DFT results

| crystal | symmetry | system | theory | remark | result |
|---|---|---|---|---|---|
| orthorhombic dichromium boride (Cr<sub>2</sub>B) | No. 70 | +3.6% biaxial strain in the (001) plane, other dimensions held | r²SCAN+rVV10 | - | density of states within about 0.4 eV of the Fermi energy 0.805 states/eV per atom |
| triclinic MoTaTi<sub>2</sub>C<sub>3</sub> | No. 2 | +1% biaxial strain in the (010) plane | r2SCAN meta-GGA | - | unit-cell edge length a 5.382 angstrom; unit-cell parameter b 6.145 angstrom; lattice parameter c 6.217 angstrom; theoretical density 8.138 g/cc; average distance from each atom to its closest neighbor 2.111 angstrom; shortest C–X distance (X in the first shell) 2.096 angstrom |
| cubic GaMnCu<sub>2</sub> | No. 225 | - | r2SCAN meta-GGA | - | density of states within about 0.2 eV of the Fermi energy 0.303 states/eV per atom; average Fermi velocity 8.406 10⁵ m/s; spin polarization near E<sub>F</sub> -10.30 %; shear modulus (VRH average) 38.45 GPa; Hill Young's modulus E<sub>H</sub> 104.8 GPa; single-crystal elastic constant C11 136.6 GPa |
| Ti2Co4CuRh | P4/mmm, No. 123 | under an applied pressure of 5 GPa | DFT (PBEsol) | - | density of states within about 0.4 eV of the Fermi energy 1.020 states/eV per atom; spin polarization near E<sub>F</sub> -18.48 %; largest on-site spin moment 0.604 Bohr magnetons |
| triclinic nitrogen (N) | No. 2 | - | rev-vdW-DF2 | doubtful | average volume per atom 21.0 Å³ per atom |
| Ga2Sc3N5 | C2/m | +3% biaxial strain in the (010) plane | DFT (PBEsol) | - | average volume per atom 11.0 Å³ per atom |
| MgNbNi2 | Fm-3m | - | HISS | - | average volume per atom 13.7 Å³ per atom |
| tetragonal RhRuZrMg | No. 111 | - | MACE-MPA-0 (machine-learned potential) | - | ΔH<sub>f</sub> -0.55 eV per atom |